DFT results

With DFT (PBEsol), we obtain for Mg3TaAu4 (P4/mmm) (constrained to the Mg3HfAu4 lattice) a bulk modulus of 94 GPa.
Calculations on MgGe2O5 (Cmcm) with MACE-MPA-0 (machine-learned potential) yield a bulk modulus of 157 GPa.
Calculations on Zr2Ta5 (I4/mmm) with MACE-MPA-0 (machine-learned potential) yield a bulk modulus of 137 GPa.
Calculations on RuGaCl6 (R-3) with hybrid DFT (HSE06) yield a bulk modulus of 43 GPa.
Calculations on Be2Zn3S4Te (R3m) with PET-OMAD-S (machine-learned potential) yield a bulk modulus of 74 GPa.
With SevenNet-0 (machine-learned potential), we obtain for TaPd (R-3m) a bulk modulus of 213 GPa.
With PET-OMat-S (machine-learned potential), we obtain for NaSbTe2 (Amm2) (P1 configuration, 50% heteroatomic pairs) a bulk modulus of 23 GPa.
With DFT (r2SCAN), we obtain for GdAgOTe (P4/nmm) a bulk modulus of 75 GPa.
With DFT (PBEsol), we obtain for Sr2CoPO6 (Fm-3m) a bulk modulus of 176 GPa.
With DFT (PBEsol), we obtain for VP (I41md) a bulk modulus of 195 GPa.
With SevenNet-0 (machine-learned potential), we obtain for SnO2 (Pbca) a bulk modulus of 149 GPa. Experiment gives SnO2 (rutile, P42/mnm) a bulk modulus of 218 GPa (K' fixed at 7).
With MACE-MPA-0 (machine-learned potential), we obtain for SrV2O6 (P-31m) a bulk modulus of 93 GPa.